Calculated properties

SiTe (Cmc2$_{1}$, orthorhombic) by r²SCAN+rVV10 => shear modulus μ 19 GPa, E-modulus 46 GPa
Sc$_{2}$Ti$_{2}$N$_{3}$(31$\bar{1}$) (C2/m, monoclinic) by r2SCAN meta-GGA (remark: on (31−1), next to Sc and Ti) => energy of dissociatively adsorbed H$_{2}$O with adjacent fragments, using the r²SCAN functional -3.13 eV
MnCo$_{2}$Al$_{4}$ (I4/mmm, tetragonal) by r2SCAN meta-GGA => D$_{calc}$ 5.27 g/cm^3, energy relative to competing phases 27 meV per atom, cohesive energy 4.27 eV atom⁻¹, density of states at the Fermi energy 0.28 per eV per atom
Cd$_{4}$TeS$_{3}$ (I$\bar{4}$2m, tetragonal) by the study of doping limits (r²SCAN, against HSE06's band edges) => p-type pinning level E$_{pin}$ − E$_{VBM}$ 0.05 eV, n-type Fermi-level limit below E$_{C}$ -0.81 eV, larger of the n-type and p-type doping limits 0.05 eV
PtZnGa (Pnma, orthorhombic) by MS2 => net magnetic moment μ 0.00 μ_B/atom
Ca$_{2}$Al$_{7}$ (R$\bar{3}$m, rhombohedral) by DFT-LDA => mean formation energy of a set of vacancies 0.56 eV
Ba2CuO2Cl (R-3m) by an optimally tuned hybrid (PBE-based) => tuned fraction of short-range exact exchange 28.6 %, second central moment of the Wannier function used in the tuning procedure 1.37 Å²
Mg$_{4}$NiRh$_{3}$ (R$\bar{3}$m, rhombohedral) by r2SCAN meta-GGA => mean atomic volume 14.5 Å³ per atom